Computed values

According to DFT-r2SCAN, a Zn atom (bonded to 5 O at 1.98 to 2.33 Å) in melt-quenched amorphous InGaZnO4 (quench rate 270 K/ps) (quenched, defect-free, sample ID 6) (remark: such values missed their lab check; a learned potential made the glass) has a quadrupole coupling C_Q of ⁶⁷Zn of 33.4 MHz and a field-gradient asymmetry η of 0.27.
At the r²SCAN+rVV10 level, the etch step (*O)3SiF + HF(g) + H2O(g) → (*O)2SiF2 + *OH + H2O(g) (HF breaking the Si-O back bond, with H2O as the proton's relay) on α-cristobalite SiO2(101) with 4.9 Q3 silanols per nm² (surface area of 1.63 nm² per cell) shows a Bader charge of the reacting Si atom at the transition state of 3.38 e and a Bader charge of the reacting F atom at the transition state of -0.85 e.